| Formula | System | Theory | Remark | Result |
|---|---|---|---|---|
| the reaction NiCp(NO)* → Ni(cyclo[CCHCHCHCH])(NO)* + H* on Ni(111) | - | harmonic transition-state theory on r2SCAN+rVV10//rev-vdW-DF2 | the same calculation in rev-vdW-DF2 missed its lab check on barriers | log10 of the forward rate coefficient in s⁻¹ at 200 °C 5.3; log10 of the forward rate coefficient in s⁻¹ at 300 °C 6.6; log10 of the forward rate coefficient in s⁻¹ at 400 °C 7.6; common logarithm of the reaction probability per molecule striking the surface from the gas at 300 °C 0.0 |
| the reaction SiBrI3* → SiI3* + Br* on Si-terminated tetragonal MoSi2(112) | - | harmonic transition-state theory on r2SCAN+rVV10//rev-vdW-DF2 | the same calculation in rev-vdW-DF2 missed its lab check on barriers | log10 of the forward rate coefficient in s⁻¹ at 200 °C 9.5; log10 of the forward rate coefficient in s⁻¹ at 300 °C 10.1; log10 of the forward rate coefficient in s⁻¹ at 400 °C 10.6; log10 of the reverse reaction rate per site in s⁻¹ at unit coverages and 300 °C -5.2; common logarithm of the reaction probability per molecule striking the surface from the gas at 300 °C -0.6 |
| surface reaction SiHCH3_ads → CH3_ads + SiH_ads on Mo3Si(110), Si termination | - | harmonic transition-state theory on RPBE//rev-vdW-DF2 | - | log10 of the forward rate coefficient in s⁻¹ at 200 °C -0.7; log10 of the forward rate coefficient in s⁻¹ at 300 °C 1.6; log10 of the forward rate coefficient in s⁻¹ at 400 °C 3.2; log10 of the reverse reaction rate per site in s⁻¹ at unit coverages and 300 °C 4.4 |
| MoO(NH2)* rearrangement to Mo(NH)(OH)* over Mo/N-terminated β-Mo2N(001) | - | harmonic transition-state theory on r2SCAN+rVV10//rev-vdW-DF2 | the same calculation in rev-vdW-DF2 missed its lab check on barriers; a much lower path may exist | log10 of the forward rate coefficient in s⁻¹ at 200 °C -13.0; log10 of the forward rate coefficient in s⁻¹ at 300 °C -8.5; log10 of the forward rate coefficient in s⁻¹ at 400 °C -5.3; log10 k_b(300 °C) in s⁻¹, backward reaction -3.7 |
| the reaction Ru(C2H5)Cp(CO)2* + O* → Ru(C2H4)Cp(CO)2* + OH* on Ru(10-15) | - | harmonic transition-state theory on RPBE//rev-vdW-DF2 | - | base-10 logarithm of the per-site forward rate constant in s⁻¹ at 200 °C and unit coverages -10.2; base-10 logarithm of the per-site forward rate constant in s⁻¹ at 300 °C and unit coverages -6.3; base-10 logarithm of the per-site forward rate constant in s⁻¹ at 400 °C and unit coverages -3.5; log10 of the reverse reaction rate per site in s⁻¹ at unit coverages and 300 °C -13.8 |
| dissociation of adsorbed SiHF3 into SiF3* and H* on Si-terminated C54 TiSi2(111) | - | harmonic transition-state theory on rev-vdW-DF2 | this method missed its lab check on barriers; a pose with a barely broken bond is lower; DFT didn't follow the whole path | log10 of the forward rate coefficient in s⁻¹ at 200 °C 9.1; log10 of the forward rate coefficient in s⁻¹ at 300 °C 9.4; log10 of the forward rate coefficient in s⁻¹ at 400 °C 9.6 |
| formation of C* and CCCCC* from open-chain C6* on the Al-terminated RuAl(100) slab | chain-C6: a chain of bare carbon atoms | harmonic transition-state theory on optB88-vdW//rev-vdW-DF2 | the same calculation in rev-vdW-DF2 missed its lab check on barriers | log10 of the forward rate coefficient in s⁻¹ at 200 °C -5.5; log10 of the forward rate coefficient in s⁻¹ at 300 °C -2.5; log10 of the forward rate coefficient in s⁻¹ at 400 °C -0.3; log10 of the reverse reaction rate per site in s⁻¹ at unit coverages and 300 °C 1.6 |
| CO2* → CO* + O* on the Si-terminated NbSi2(10-12) surface | - | harmonic transition-state theory on rev-vdW-DF2 | this method missed its lab check on barriers; the surface itself rearranges | log10 of the forward rate coefficient in s⁻¹ at 200 °C 11.3; log10 of the forward rate coefficient in s⁻¹ at 300 °C 11.5; log10 of the forward rate coefficient in s⁻¹ at 400 °C 11.7; log10 of the reverse reaction rate per site in s⁻¹ at unit coverages and 300 °C -2.6 |
| surface reaction IrF6(ads) + AlH3(ads) → IrF5(ads) + AlH3F(ads) on Ir(111) | - | harmonic transition-state theory on rev-vdW-DF2 | this method missed its lab check on barriers; a bond is so stretched that an adsorbate may be little more than its pieces; the barrier may be far too high, as the path may not begin at the reactant's lowest pose | base-10 logarithm of the per-site forward rate constant in s⁻¹ at 200 °C and unit coverages 8.3; base-10 logarithm of the per-site forward rate constant in s⁻¹ at 300 °C and unit coverages 9.0; base-10 logarithm of the per-site forward rate constant in s⁻¹ at 400 °C and unit coverages 9.5; log10 of the reverse reaction rate per site in s⁻¹ at unit coverages and 300 °C -18.5 |
| reaction Al(C2H5)2* + ScBr3* → Al(C2H5)2Br* + ScBr2* on the Al/Sc-terminated Al3Sc(111) surface | - | harmonic transition-state theory on optB88-vdW//rev-vdW-DF2 | the same calculation in rev-vdW-DF2 missed its lab check on barriers | base-10 logarithm of the per-site forward rate constant in s⁻¹ at 200 °C and unit coverages -0.5; base-10 logarithm of the per-site forward rate constant in s⁻¹ at 300 °C and unit coverages 1.7; base-10 logarithm of the per-site forward rate constant in s⁻¹ at 400 °C and unit coverages 3.3; log10 of the reverse reaction rate per site in s⁻¹ at unit coverages and 300 °C 8.5 |
| (CH3)2NNH2* → N(CH3)2* + NH2* on Cu(111) | - | harmonic transition-state theory on r2SCAN+rVV10//rev-vdW-DF2 | the same calculation in rev-vdW-DF2 missed its lab check on barriers | log10 of the forward rate coefficient in s⁻¹ at 200 °C 5.7; log10 of the forward rate coefficient in s⁻¹ at 300 °C 7.1; log10 of the forward rate coefficient in s⁻¹ at 400 °C 8.1; log10 of the reverse reaction rate per site in s⁻¹ at unit coverages and 300 °C -0.2; common logarithm of the reaction probability per molecule striking the surface from the gas at 300 °C -0.6 |
| TiCl4_ad + H_ad → TiCl3_ad + HCl_ad on TiSi(210) (Si-terminated, b < c < a) | - | harmonic transition-state theory on rev-vdW-DF2 | this method missed its lab check on barriers | base-10 logarithm of the per-site forward rate constant in s⁻¹ at 200 °C and unit coverages -1.6; base-10 logarithm of the per-site forward rate constant in s⁻¹ at 300 °C and unit coverages 1.1; base-10 logarithm of the per-site forward rate constant in s⁻¹ at 400 °C and unit coverages 2.9; log10 of the reverse reaction rate per site in s⁻¹ at unit coverages and 300 °C 9.4 |
| SiH3Cl* → SiH3* + Cl* on the Si-terminated TaSi2(10-12) surface | - | harmonic transition-state theory on optB88-vdW//rev-vdW-DF2 | the same calculation in rev-vdW-DF2 missed its lab check on barriers; it probably has a faster way to split | log10 of the forward rate coefficient in s⁻¹ at 200 °C 9.3; log10 of the forward rate coefficient in s⁻¹ at 300 °C 9.9; log10 of the forward rate coefficient in s⁻¹ at 400 °C 10.3; log10 of the reverse reaction rate per site in s⁻¹ at unit coverages and 300 °C 4.8; common logarithm of the reaction probability per molecule striking the surface from the gas at 300 °C -0.3 |
| the reaction Al(N(CH3)2)(C2H5)2* → Al(N(CH3)2)(C2H5)* + C2H5* on Al-terminated Al3Ta(110) | - | harmonic transition-state theory on optB88-vdW//rev-vdW-DF2 | the same calculation in rev-vdW-DF2 missed its lab check on barriers; no saddle was found on the path | log10 of the forward rate coefficient in s⁻¹ at 200 °C 12.0; log10 of the forward rate coefficient in s⁻¹ at 300 °C 12.4; log10 of the forward rate coefficient in s⁻¹ at 400 °C 12.7; log10 of the reverse reaction rate per site in s⁻¹ at unit coverages and 300 °C 11.3; common logarithm of the reaction probability per molecule striking the surface from the gas at 300 °C 0.0 |
| reaction W((CH3)3CN)2(N(CH3)2)2* → W((CH3)3CN)2(N(CH3)2)* + N(CH3)2* on W(110) | - | harmonic transition-state theory on RPBE//rev-vdW-DF2 | - | log10 of the forward rate coefficient in s⁻¹ at 200 °C 13.0; log10 of the forward rate coefficient in s⁻¹ at 300 °C 13.1; log10 of the forward rate coefficient in s⁻¹ at 400 °C 13.1; log10 of the reverse reaction rate per site in s⁻¹ at unit coverages and 300 °C -0.7; common logarithm of the reaction probability per molecule striking the surface from the gas at 300 °C -4.9 |
| dissociation of adsorbed cyclo[C(CH2CH3)(SiI3)CHCHCHCH] into adsorbed EtCp and SiI3 on the Si-terminated IrSi(011) surface (lattice parameters b < a < c) | - | harmonic transition-state theory on RPBE//rev-vdW-DF2 | - | log10 of the forward rate coefficient in s⁻¹ at 200 °C 1.6; log10 of the forward rate coefficient in s⁻¹ at 300 °C 3.9; log10 of the forward rate coefficient in s⁻¹ at 400 °C 5.5; log10 of the reverse reaction rate per site in s⁻¹ at unit coverages and 300 °C -8.7; common logarithm of the reaction probability per molecule striking the surface from the gas at 300 °C -16.5 |
| the reaction HCOOH* + Cl* → HCOO* + HCl* on Mo(111) | - | harmonic transition-state theory on optB88-vdW//rev-vdW-DF2 | the same calculation in rev-vdW-DF2 missed its lab check on barriers; freeing the products takes more than this barrier; no saddle, and the path may rise further; a reactant or product has no intact minimum | base-10 logarithm of the per-site forward rate constant in s⁻¹ at 200 °C and unit coverages 1.2; base-10 logarithm of the per-site forward rate constant in s⁻¹ at 300 °C and unit coverages 3.2; base-10 logarithm of the per-site forward rate constant in s⁻¹ at 400 °C and unit coverages 4.5 |
| CO2* → CO* + O* on the Si-terminated Mo5Si3(110) surface | - | harmonic transition-state theory on optB88-vdW//rev-vdW-DF2 | the same calculation in rev-vdW-DF2 missed its lab check on barriers | log10 of the forward rate coefficient in s⁻¹ at 200 °C 8.7; log10 of the forward rate coefficient in s⁻¹ at 300 °C 9.6; log10 of the forward rate coefficient in s⁻¹ at 400 °C 10.2; log10 of the reverse reaction rate per site in s⁻¹ at unit coverages and 300 °C -4.0; common logarithm of the reaction probability per molecule striking the surface from the gas at 300 °C -1.0 |
| the reaction HCN* → CN* + H* on Rh(211) | - | harmonic transition-state theory on rev-vdW-DF2 | this method missed its lab check on barriers | log10 of the forward rate coefficient in s⁻¹ at 200 °C 10.7; log10 of the forward rate coefficient in s⁻¹ at 300 °C 11.2; log10 of the forward rate coefficient in s⁻¹ at 400 °C 11.5; log10 of the reverse reaction rate per site in s⁻¹ at unit coverages and 300 °C 6.7; common logarithm of the reaction probability per molecule striking the surface from the gas at 300 °C 0.0 |
| reaction SiIN(CH3)2* → SiN(CH3)2* + I* on Si-terminated ZrSi2(021) (axes c < a < b) | - | harmonic transition-state theory on r2SCAN+rVV10//rev-vdW-DF2 | the same calculation in rev-vdW-DF2 missed its lab check on barriers | log10 of the forward rate coefficient in s⁻¹ at 200 °C 10.0; log10 of the forward rate coefficient in s⁻¹ at 300 °C 10.4; log10 of the forward rate coefficient in s⁻¹ at 400 °C 10.7; log10 of the reverse reaction rate per site in s⁻¹ at unit coverages and 300 °C 1.7 |
| reaction Pt(acac)2* → Pt(acac)* + acac* on Si-terminated PtSi(011) (axes b < a < c) | acac: acetylacetonate | harmonic transition-state theory on RPBE//rev-vdW-DF2 | DFT didn't follow the whole path | log10 of the forward rate coefficient in s⁻¹ at 200 °C 3.0; log10 of the forward rate coefficient in s⁻¹ at 300 °C 4.5; log10 of the forward rate coefficient in s⁻¹ at 400 °C 5.5; log10 of the reverse reaction rate per site in s⁻¹ at unit coverages and 300 °C -18.2; common logarithm of the reaction probability per molecule striking the surface from the gas at 300 °C -10.1 |
| Ta(HCl)(NH2)Cl3* decomposition to Ta(NH2)Cl3* and HCl* over the N-terminated (10-11) facet of epsilon-TaN | - | harmonic transition-state theory on rev-vdW-DF2 | this method missed its lab check on barriers; freeing the products takes more than this barrier; no saddle, and the path may rise further; a reactant or product has no intact minimum | log10 of the forward rate coefficient in s⁻¹ at 200 °C 12.3; log10 of the forward rate coefficient in s⁻¹ at 300 °C 12.3; log10 of the forward rate coefficient in s⁻¹ at 400 °C 12.3 |
| the reaction SiHOC(CH3)(CHC(CH3)(O))* → SiOC(CH3)(CHC(CH3)(O))* + H* on Ni/Si-terminated NiSi(111) | - | harmonic transition-state theory on optB88-vdW//rev-vdW-DF2 | the same calculation in rev-vdW-DF2 missed its lab check on barriers; the saddle has no imaginary mode on a rigid slab; the saddle is mainly another motion than the bond's breaking | log10 of the forward rate coefficient in s⁻¹ at 200 °C 4.6; log10 of the forward rate coefficient in s⁻¹ at 300 °C 5.9; log10 of the forward rate coefficient in s⁻¹ at 400 °C 6.7 |
| CHC* → CH* + C* on Ru/Si-terminated RuSi(110) (CsCl structure) | - | harmonic transition-state theory on optB88-vdW//rev-vdW-DF2 | the same calculation in rev-vdW-DF2 missed its lab check on barriers; a much lower path may exist | log10 of the forward rate coefficient in s⁻¹ at 200 °C -3.1; log10 of the forward rate coefficient in s⁻¹ at 300 °C -0.4; log10 of the forward rate coefficient in s⁻¹ at 400 °C 1.5; log10 of the reverse reaction rate per site in s⁻¹ at unit coverages and 300 °C 3.8 |